Calculated properties

the gas-phase silylation Rh(acac)(cod) + Si2H6 → Rh(SiH3)(cod) + SiH3OC(CH3)(CHC(CH3)(O)), acac: acetylacetonate, cod: 1,5-cyclooctadiene by PW6B95-D3(BJ)//ωB97X-D3(BJ) (remark: not checked against measurements; a far lower saddle may exist) -> transition-state enthalpy at 298 K (relative to the separated reactants, singlet path, step 1 of 2) 35.9 kJ/mol
unsupported (001) thin film of β-phase (C2/m) Ga2O3 with a thickness of 6 cation layers, 2×1 slab supercell, top and bottom each binding 2 H2O per 37 Å² cell, (hkl) in the 12.2 × 3.0 × 5.8 Å setting by r²SCAN+rVV10 (remark: not checked against measurements) -> surface stress along the cell's 6.08 Å edge (positive if tensile) -0.42 N/m, surface stress perpendicular to the cell's 6.08 Å edge (positive if tensile) -0.67 N/m, magnitude of the shear surface stress along the cell's 6.08 Å edge 0.60 N/m
the reaction Al(iPr-amd)Cl2* → Al(iPr-amd)Cl* + Cl* on Al-terminated θ-CuAl2(001), iPr-amd: N,N'-diisopropylacetamidinate by optB88-vdW//rev-vdW-DF2 (remark: this method puts whole depositions too far uphill) -> reaction energy (each species adsorbed separately) -0.34 eV
a-Al2O3 with a surface OH coverage of 7.2 per nm², reaction [C2H5O]* + MoO2Cl2 → Cl* + [C2H5O]MoO2Cl at a full inhibitor layer of ethanol (bound by EtOH + OH* → C2H5O* + H2O; 5.4 per nm²), 1.11 nm² periodic slab, gas held at 10 Pa by transition-state theory on optB88-vdW//r²SCAN+rVV10 (remark: not checked against measurements; an unconfirmed saddle; one patch of a glass that a learned potential made; the slab has a lower form; with estimated vibrations) -> Arrhenius activation energy of the reaction from the adsorbed state (400 °C) 0.32 eV, log10 of the rate constant of the reaction from the adsorbed state in s⁻¹ (400 °C) 10.8, log10 of the reverse rate constant in s⁻¹ (400 °C) 11.3, log10 of the reaction probability per collision (400 °C) -0.7